Ti3S4Te2 (P3m1) by r2SCAN+D3(BJ) => heat of formation -1.3 eV per atom
Ag4CuNCl2 (Immm) by r2SCAN+SOC => heat of formation 0.0 eV per atom
Bi2OS2 (P4/nmm), +1% biaxial strain in the (001) plane by rVV10 => V/N 23 Å3/atom
AgCuAl2O4 (P-6m2) by r2SCAN0 => calculated electronic band gap 3.3 eV
BaYCa2Pt (P4/mmm) by PBEsol => lowest zone-center optical phonon frequency (negative if imaginary) 41.26 1/cm
Ta4GaSi (I422), on the lattice of Zr4GaSi by vdW-DF-cx => near-Fermi-level density of states (DOS, window half-width ≈ 0.2 eV) 0.667 states/eV per atom
wurtzite zinc oxide, -2% biaxial strain in the (10-10) plane by Tersoff (force field) => elastic strain energy 4.912 meV atom⁻¹, average in-plane stress (σ_xx + σ_yy)/2 (tensile > 0) -2.997 GPa
Al2InGaNSb3 (Amm2) by vdW-DF2 => V/N 31 Å3/atom